Formula & Space group & Functional & ρ [g/cm³] & avg. NN distance r$_{NN}$ [Å] & Lattice parameter along the a axis [Å] & Lattice constant b [Å] & Unit-cell edge length c [Å] & Average first-shell bond length around the Cl site [Å] \\
\hline
C$_{6}$H$_{4}$F$_{4}$Cl$_{2}$N$_{2}$ & P$\bar{1}$, no. 2 & HSE06+D3 & 1.746 & 1.271 & 5.861 & 5.792 & 7.735 & 1.737 \\